{"compound": "monoclinic hafnium dioxide", "space_group": "P21/c", "system": "point defect Sn_Hf, net spin 1 μB at charge -1 and 0 μB at charge -2", "method": "DD-r2SCAN", "remark": "one charge is never the lowest (negative U); such values missed their lab check", "Eem^vert (e⁻ capture, initial q = -1) [eV]": 0.52, "Franck-Condon photoionization energy for electron release from charge -2 [eV]": 2.93}
{"compound": "a-SiO2 with a surface OH coverage of 4.1 per nm²", "system": "acetone adsorbed, 1.45 nm² cell, gas at 10 Pa", "method": "transition-state theory on ωB97M-V//r2SCAN+rVV10", "remark": "not checked against measurements; one patch of a glass that a learned potential made; the slab has a lower form", "log10 of the fractional coverage of physisorbed or chemisorbed intact molecules in equilibrium with the gas at 250 °C, not counting reactions": -3.0}
{"compound": "amorphous mixed oxide of indium, gallium and zinc in the atomic proportions 5:1:6", "system": "In atom (bonded to 6 O at 2.08 to 2.33 Å) (the lower in coupling of 2 such), defect-free, quenched sample 3", "method": "r2SCAN meta-GGA", "remark": "such values missed their lab check, which had only other elements; a learned potential made the glass", "¹¹⁵In C_Q [MHz]": -239, "ηQ": 0.60}
{"compound": "gas-phase reaction Ru(C6H6)(chd) → Ru(chd) + C6H6", "system": "chd: 1,3-cyclohexadiene", "method": "r2SCAN+rVV10//PBE0-D3(BJ)", "remark": "not checked against measurements", "reaction enthalpy at 298 K [kJ/mol]": 317.9}